O₆RuSnSr₂ (space group #87), uniaxially strained by +1% along [001] / vdW-DF-C09 / electronic density of states near the Fermi level (within about 0.2 eV): 0.496 states/eV per atom / spin polarisation near the Fermi level: -98.74 % / max. atomic spin moment ms: 1.318 Bohr magnetons
Al₄As₆Ga₃P (space group #8), under biaxial strain of +2% in the (100) plane / DFT-PBE / largest As–ligand distance in the first coordination shell: 2.522 Å / strain perpendicular to the (100) plane: -0.941 %
AgAl₃Cu₂ (space group #42) / vdW-DF-C09 / volume: 15 A^3/atom
CaO₅Ti₂ (space group #63) / SevenNet-l3i5 (machine-learned potential) / E_f: -3.1 eV/atom
HS₂Sc (space group #36), under biaxial strain of +0.5% in the (010) plane / PBE+D3(BJ) / a-axis lattice constant: 3.738 Å / unit-cell parameter b: 15.89 Å / lattice parameter c: 5.110 Å / density: 2.410 g/cc / mean NN distance: 1.954 Å / minimum distance from S to its nearest neighbors: 1.367 Å
SbGa3O6 (space group R3) / SevenNet-l3i5+D3(BJ) (machine-learned potential) / K0: 155 GPa
thortveitite-type YDS, under biaxial strain of +1.5% in the (100) plane / HSE06@PBE / calculated bandgap: 6.7 eV
tin(IV) sulfide (SnS₂), 2D slab, +1.5% equibiaxial in-plane strain / DFT-PBEsol / hole effective mass mh* harmonically averaged over directions: 0.471 m0 / strain energy per atom: 4.606 meV atom⁻¹ / mean normal membrane stress (tension positive): 1.287 N/m
B₂ScTa (space group #31), under biaxial strain of -0.75% in the (010) plane / DFT (LDA) / electronic density of states near the Fermi level (within about 0.2 eV): 0.512 states/eV per atom
LiIn3Ga3Bi (space group P4mm) / DFT-PBE / calculated bandgap: 0.0 eV
Al₂CuNi (space group #44) / DFT-PBEsol / volume: 13 A^3/atom
CdSSeZn (space group #26), ε = +2.4% along [010], all other strain components zero / Stillinger-Weber (force field) / strain energy per atom: 4.973 meV atom⁻¹ / σ (uniaxial, tension positive): 2.802 GPa